r2SCAN run on YScO3 (space group R-3), (0001) surface, ending in Sc over 3 O finished: surface energy = 1.71 J/m2
r2SCAN+rVV10 run on (310) Bi3Sr4 surface (space group #220), half a layer of Sr termination above Bi finished: work function Φ = 3.43 eV
r2SCAN+rVV10 run on ZnSr (space group #166) finished: E_exf = 36.4 meV/Å², exfoliation energy E_exf = 158 meV per atom, single-layer electronic density of states at the Fermi energy = 0.55 per eV per atom, monolayer work function = 2.68 eV, layer thickness z_max − z_min from atomic coordinates = 3.96 Å
r2SCAN run on SnWO4 (space group P213), (110) surface, ending in SnO over O finished: outward displacement of the outermost Sn atoms relative to the slab centre = -0.06 Å, outward displacement of the outermost O atoms relative to the slab centre = -0.19 Å
r2SCAN run on (001) AgPd5P surface (space group #123), 2 Pd termination above P finished: work function Φ = 5.00 eV
r2SCAN+rVV10 run on (100) PdPb2Br6 surface (space group #14), Br termination above Pb finished: mean of the two principal surface stresses (tension positive) = 0.5 N/m
r2SCAN with HSE06 band edges run on TiBa2Si2O8 (space group #100), point defect N_O, 2b position, fractional coordinates 0.5, 0, 0.37, optimal growth conditions for forming the defect finished: E_form (E_F at midgap) = 1.77 eV
r2SCAN run on (110) GaY3O6 surface (space group #36), O termination above Y finished: offset of the empty surface band minimum below the bulk CBM = 0.37 eV, mean of the two principal surface stresses (tension positive) = 0.2 N/m
HSE06 run on (10-14) rhombohedral lanthanum nickel manganese oxide surface, 2 O termination above La2NiMnO2, from the bulk band edges finished: VBM depth below vacuum = 6.57 eV
r2SCAN run on FePSe (space group P21/c), (100) surface, ending in Se over Fe, from the bulk band edges finished: VBM depth below vacuum = 5.21 eV
r2SCAN with HSE06 band edges run on Zr3Ca2O8 (space group #12), point defect Cl_O, 4i site at (0.4, 0, 0.57) (remark: further charges may be stable) finished: (0/1+) donor level above the valence band = 4.65 eV, (0/1+) donor level below the conduction band = 0.74 eV
r2SCAN run on (111) cubic Laves phase Fe2Y surface, Fe termination above Y and, on the other side, Y termination above 3 Fe finished: mean surface energy γ = 1.52 J/m2, half the trace of the mean surface stress tensor (tensile positive) = 2.3 N/m
r2SCAN with HSE06 band edges run on BaMo4O16P2 (space group #121), point defect Ba_i, at the allowed chemical potentials that minimize its formation energy (remark: further charges may be stable) finished: formation energy at the VBM for charge state +2 = 0.07 eV, formation energy at the VBM for charge state +1 = 2.27 eV
r2SCAN run on (110) RuTaAs surface (space group #216), RuTaAs termination above RuTaAs finished: mean of the two principal surface stresses (tension positive) = 2.7 N/m
r2SCAN run on HoRu2SiC (space group Cmcm), (001) surface, ending in Ru over C and, on the other side, ending in HoSi over Ru finished: mean surface energy γ = 2.24 J/m2, half the trace of the mean surface stress tensor (tensile positive) = 1.4 N/m
r2SCAN with HSE06 band edges run on wolframite-type MgWO4 (space group P2/c), Fe on Mg's site (remark: further charges may be stable) finished: no. of unpaired e⁻ (charge +3) = 3, no. of unpaired e⁻ (charge +2) = 4, no. of unpaired e⁻ (charge +1) = 5, no. of unpaired e⁻ (charge 0) = 4